DFT results

When Nb3Mo3SnSi (R3) is calculated with r2SCAN+rVV10, the width of the hyperbolic range of photon energy is 0.00 eV, the chroma C* is 2, the lightness L* is 81, the redness a* is 0.00, the yellowness b* is 2 and the least plasma energy over polarisations is 3.02 eV.